Computed values

compound; space group; system; theory; volume per atom [Å³ per atom]
Zr3Ag4Ge2; P-62m; (0001)-plane biaxial strain: -2%; LDA; 17
Ga2AlB3N6; P-6; -; PET-OMAD-S+D3(BJ) (machine-learned potential); 12